Computed values

Within HSE06, BeHgPb2S4 (P-42m, #111) (remark: doubtful: it includes the strain energy of another functional's geometry) is found to have an energy of mixing from BeHg3S4 and BePb3S4 in the P-43m structure of 14.94 meV/atom.